DFT results

PBE+D3(BJ) gives Mo$_2$S$_5$Se$_3$W$_2$ [Pm] (uniaxially strained by +1.2% along [100]) an electron band mass of 0.63 m0.
r2SCAN gives S$_3$SeSn$_2$ [Imm2] (+2.4% axial strain along [100] at fixed cross-section) an electron band mass of 0.42 m0.
LDA predicts that polar orthorhombic O$_2$Zr (+2% equibiaxial strain in (100)) (remark: doubtful) has an electron band mass of 1.60 m0.
optB88-vdW predicts that Ce$_2$O$_6$Sn [P-3m1] has an electron band mass of 2.28 m0.
PBE gives O$_6$SnSr$_2$Ti [Fm-3m] (uniaxially strained by +1% along [110]) (remark: doubtful: the result may have an error that comes from the set-up or the analysis) an electron band mass of 2.65 m0.
PBE predicts that NbO$_8$TaY$_2$ [P2] (+3% axial strain along [010] at fixed cross-section) (remark: doubtful) has an electron band mass of 3.32 m0.
PBEsol predicts that Al$_2$InN$_4$Sc [Pm] has an electron band mass of 0.29 m0.
PBEsol gives AlBN$_2$ [Cm] (+1% equibiaxial strain in (001)) an electron band mass of 0.75 m0.
PBEsol predicts that Bi$_2$Hf$_4$KNaO$_{12}$ [Pmm2] (+1% equibiaxial strain in (100)) (remark: doubtful) has an electron band mass of 0.52 m0.
r2SCAN gives rock-salt BrNa [Fm-3m] (pressure: 1.5 GPa) an electron band mass of 0.32 m0.
PBE+D3(BJ) gives S$_7$SeW$_4$ [P3m1] (+0.5% equibiaxial strain in (0001)) (remark: doubtful) an electron band mass of 0.57 m0.
PBEsol predicts that HfO$_4$Zr [Pc] ((001)-plane biaxial strain: -1.5%, cell clamped out of plane) (remark: doubtful) has an electron band mass of 1.90 m0.
LDA gives O$_{10}$SbTa$_3$ [Amm2] (remark: doubtful) an electron band mass of 1.15 m0.
PBE predicts that AlGa$_3$In$_4$N$_8$ [Pm] (+2% equibiaxial strain in (001)) has an electron band mass of 0.07 m0.
PBE predicts that O$_4$SiSn [C2] (-1% equibiaxial strain in (001)) has an electron band mass of 0.65 m0.
r2SCAN gives AlAs$_4$Ga$_3$ [P3m1] an electron band mass of 0.08 m0.
PBE predicts that MgCdZn2O4 [Pmm2] (-3% biaxial strain in the (100) plane, other dimensions held) has an electron band mass of 0.16 m0.
LDA gives HfO$_6$PbSr$_2$ [Fm-3m] an electron band mass of 0.33 m0.
PBE predicts that Cu$_2$O$_3$Si [Cmc2$_1$] has an electron band mass of 0.73 m0.
PBEsol predicts that Ba2AlTaO6 [P4/mmm] (+2% biaxial strain in the (001) plane) (remark: doubtful) has an electron band mass of 0.43 m0.
r2SCAN+SOC predicts that a two-dimensional (2D) nanosheet of Cl$_2$NPSn$_2$ has an electron band mass of 0.19 m0.
PBE gives CdIn$_2$Se$_2$Te$_2$ [C2] (uniaxially strained by +1.5% along [100]) an electron band mass of 0.11 m0.
r2SCAN+rVV10 gives Ge$_2$Sc$_2$Se$_5$ [P-3m1] an electron band mass of 0.28 m0.
LAK predicts that Ge$_5$N$_8$Si [I-4] (+1% equibiaxial strain in (001)) has an electron band mass of 0.28 m0.